Simulation summary

Q: What does r2SCAN+rVV10 give for orthorhombic B2KNbO6 (Pna21)?
A: The ρ_calc is 3.23 g/cc, the energy relative to competing phases is 17 meV atom⁻¹ and the E_coh per atom is 6.44 eV per atom.

Task: estimate the r2SCAN result for cubic Cs2F6RhTl (Fm-3m).
Answer: mean atomic volume 19.6 Å3/atom

Q: What does r2SCAN give for elpasolite K2NaScF6 (Fm-3m)?
A: The ΔH_f is -3.58 eV per atom.

Task: estimate the r2SCAN+rVV10 result for trigonal BiIPo (P3m1).
Answer: total magnetic moment per atom 0.00 μ_B/atom

Q: What does r2SCAN+rVV10, averaged at 300 K give for paraelectric ISSb?
A: The avg. m_h* is 0.99 m₀.

Task: estimate the HSE06 result for KMg2Cd2As3 (P-4m2).
Answer: computed minimum direct energy gap 1.17 eV

Task: estimate the r2SCAN result for rhombohedral CuLiPd2 (R-3m).
Answer: electrical resistivity due to phonon scattering at 300 K in the direction of highest conductivity, calculated with r²SCAN 3.23 μΩ-cm, resistivity ratio of the least conductive to the most conductive direction at the r2SCAN level 3.66, phonon-limited resistivity at 77 K from the Ziman formula (r2SCAN) 0.67 μΩ-cm, temperature coefficient of resistivity (TCR) due to electron-phonon scattering at 300 K, calculated with r2SCAN 0.365 % per K, τ_Drude (300 K, r2SCAN) 29.9 fs and plasma energy ħω_p (r2SCAN) 6.20 eV

Q: What does r2SCAN, of the electrons alone, at long wavelengths give for tetragonal CdNa2S4Sn (I-42m)?
A: The RI is 2.028 and the n_max − n_min is 0.188.

Q: What does PBEsol against the same structure give for orthorhombic B2O4Sr (Pbcn) (compare: structure)?
A: The PBEsol energy relative to the lower-energy structure in its trial report is 43 meV atom⁻¹.

Task: estimate the r2SCAN result for orthorhombic LiO5SiU (Aem2).
Answer: computed band gap 1.77 eV

Task: estimate the r2SCAN+rVV10 result for tetragonal Li2PbS4Sn (I-42m).
Answer: dn_avg/dP 21.16 10⁻³ per GPa, highest photoelastic stress coefficient 54.79 per TPa, highest AO figure of merit for longitudinal acoustic waves 75.8 10⁻¹⁵ s³/kg and Brillouin figure (n⁷p²/ρv)_max 892.5 10⁻⁹ m² s/kg

Q: What does HSE06 give for α-GaGeTe?
A: The computed band gap is 0.90 eV.